Simulation summary

When FeAgK<sub>2</sub>Br<sub>6</sub> in No. 14 (transition: Néel) is calculated with r²SCAN+rVV10 fit to orders, Monte Carlo, the Néel temperature by the fit to orders is 70 K. When Au<sub>5</sub>NaRb in No. 166 is calculated with r2SCAN meta-GGA, the volume is 27 Å³/atom. When Ir<sub>3</sub>RhCo<sub>2</sub>Fe<sub>2</sub> in No. 187 is calculated with r2SCAN meta-GGA, the largest atomic moment is 3.00 μB, the magnetisation is 0.00 T, the size of the spin polarisation at Fermi level is 0.0 % and the lead of parallel spins over the best other order is -55 meV per magnetic atom. When Fe<sub>2</sub>MnSi<sub>2</sub> in No. 83 is calculated with DFT (PBE), the volume is 11 Å³/atom. When AlNa<sub>2</sub>BO<sub>4</sub> in No. 82 is calculated with HSE06 hybrid DFT, the calculated band gap is 6.5 eV. When MnCoN<sub>2</sub> in No. 122 is calculated with r2SCAN meta-GGA, the energy of formation is -0.2 eV/atom. When Ni<sub>2</sub>K<sub>3</sub>O<sub>5</sub> in No. 2 is calculated with r²SCAN+U, the energy of formation is -1.2 eV/atom. When Ir<sub>2</sub>SrB<sub>2</sub> in No. 70 is calculated with DFT (PBE), the energy of formation is -0.6 eV/atom. When NiMg<sub>2</sub>Ce in No. 63 is calculated with r2SCAN meta-GGA, the net moment is 0.0 μB/atom. When α-GaLiO<sub>2</sub> is calculated with PBE0, the energy of formation is -2.1 eV/atom. We ran r2SCAN meta-GGA on Fe<sub>3</sub>CaO<sub>6</sub> in No. 12 and found that its volume is 13 Å³/atom. We ran HSE06 hybrid DFT on AuTlF<sub>4</sub> in No. 71 and found that its calculated band gap is 3.5 eV.